[HSE06 + spin-orbit coupling] Ca2B2O5 in P212121, valence-band holes (remark: The holes are so heavy that they may hop rather than move in bands, which the calculation assumes): thermopower S with 1e+18 carriers/cm³ at 900 K = 810 uV/K, thermopower S with 1e+19 carriers/cm³ at 900 K = 611 uV/K, thermopower S with 1e+20 carriers/cm³ at 900 K = 413 uV/K, thermopower S with 1e+21 carriers/cm³ at 900 K = 215 uV/K
[HSE06 + spin-orbit coupling] CaZrO3 (calcium zirconium oxide) in Cmcm, valence-band holes: thermopower S with 1e+18 carriers/cm³ at 900 K = 884 uV/K, thermopower S with 1e+19 carriers/cm³ at 900 K = 686 uV/K, thermopower S with 1e+20 carriers/cm³ at 900 K = 488 uV/K, thermopower S with 1e+21 carriers/cm³ at 900 K = 292 uV/K
[HSE06 + spin-orbit coupling] ZnS in P63mc, electrons: thermopower S with 1e+18 carriers/cm³ at 900 K = -431 uV/K, thermopower S with 1e+19 carriers/cm³ at 900 K = -239 uV/K, thermopower S with 1e+20 carriers/cm³ at 900 K = -85 uV/K
[r²SCAN + spin-orbit coupling] Ru4Al3B2 (ruthenium aluminum boride) in P4/mmm, n-type conduction (remark: The undoped crystal's own electrons and holes change the coefficient by 10 μV/K or more up to 10²¹ per cm³ at 300 K, up to 10²¹ at 600 K and up to 10²¹ at 900 K, and the second set's often at heavier doping and lower temperature too. Those values, of which some even have their sign reversed, hang on the overlap, and on giving electrons and holes the same relaxation time. r2SCAN can close a real gap. HSE06 gives these bands no gap): thermopower S with 1e+18 carriers/cm³ at 900 K = 8 uV/K, thermopower S with 1e+19 carriers/cm³ at 900 K = 8 uV/K, thermopower S with 1e+20 carriers/cm³ at 900 K = 8 uV/K, thermopower S with 1e+21 carriers/cm³ at 900 K = 8 uV/K
[r²SCAN + spin-orbit coupling] La3Si3Cl2 in C2/m, holes (remark: The undoped crystal's own electrons and holes change the coefficient by 10 μV/K or more up to 10²¹ per cm³ at 300 K, up to 10²¹ at 600 K and up to 10²¹ at 900 K, and the second set's often at heavier doping and lower temperature too. Those values, of which some even have their sign reversed, hang on the overlap, and on giving electrons and holes the same relaxation time. r2SCAN can close a real gap. HSE06 gives these bands no gap): thermopower S with 1e+18 carriers/cm³ at 900 K = -26 uV/K, thermopower S with 1e+19 carriers/cm³ at 900 K = -26 uV/K, thermopower S with 1e+20 carriers/cm³ at 900 K = -27 uV/K
[r²SCAN + spin-orbit coupling] Ba4Sn2O (barium tin oxide) in P21/m, valence-band holes (remark: The undoped crystal's own electrons and holes change the coefficient by 10 μV/K or more up to 10²⁰ per cm³ at 300 K, up to 10²⁰ at 600 K and up to 10²⁰ at 900 K, and the second set's often at heavier doping and lower temperature too. Those values, of which some even have their sign reversed, hang on the overlap, and on giving electrons and holes the same relaxation time. r2SCAN can close a real gap. HSE06 gives these bands no gap): thermopower S with 1e+20 carriers/cm³ at 900 K = -3 uV/K
[HSE06 hybrid DFT] Sm3AlC (samarium aluminum carbide) in Pm-3m, n-type conduction: thermopower S with 1e+18 carriers/cm³ at 900 K = 25 uV/K, thermopower S with 1e+19 carriers/cm³ at 900 K = 24 uV/K, thermopower S with 1e+20 carriers/cm³ at 900 K = 10 uV/K, thermopower S with 1e+21 carriers/cm³ at 900 K = -74 uV/K
[r²SCAN + spin-orbit coupling] SrSn4Te5 (strontium tin telluride) in Immm, n-type conduction (remark: The undoped crystal's own electrons and holes change the coefficient by 10 μV/K or more up to 10¹⁸ per cm³ at 600 K and up to 10¹⁹ at 900 K, and the second set's often at heavier doping and lower temperature too. Those values hang on the gap, and on giving electrons and holes the same relaxation time. r2SCAN usually makes a gap too narrow. HSE06 gives these bands a gap of 0.48 eV): thermopower S with 1e+18 carriers/cm³ at 900 K = -49 uV/K
[r²SCAN + spin-orbit coupling] La4SiO8 in Pnma, n-type conduction (remark: The electrons are so heavy that they may hop rather than move in bands, which the calculation assumes): thermopower S with 1e+18 carriers/cm³ at 900 K = -807 uV/K, thermopower S with 1e+19 carriers/cm³ at 900 K = -609 uV/K, thermopower S with 1e+20 carriers/cm³ at 900 K = -410 uV/K, thermopower S with 1e+21 carriers/cm³ at 900 K = -210 uV/K
[r²SCAN + spin-orbit coupling] PbBi4Te7 (lead bismuth telluride) in P-3m1, valence-band holes (remark: The undoped crystal's own electrons and holes change the coefficient by 10 μV/K or more up to 10¹⁹ per cm³ at 300 K, up to 10²⁰ at 600 K and up to 10²⁰ at 900 K, and the second set's often at heavier doping and lower temperature too. Those values hang on the gap, and on giving electrons and holes the same relaxation time. r2SCAN usually makes a gap too narrow. HSE06 gives these bands a gap of 0.07 eV): thermopower S with 1e+18 carriers/cm³ at 900 K = 8 uV/K, thermopower S with 1e+19 carriers/cm³ at 900 K = 27 uV/K
[HSE06 + spin-orbit coupling] double perovskite Cs2NaLaCl6, n-type conduction: thermopower S with 1e+18 carriers/cm³ at 900 K = -777 uV/K, thermopower S with 1e+19 carriers/cm³ at 900 K = -579 uV/K, thermopower S with 1e+20 carriers/cm³ at 900 K = -382 uV/K, thermopower S with 1e+21 carriers/cm³ at 900 K = -192 uV/K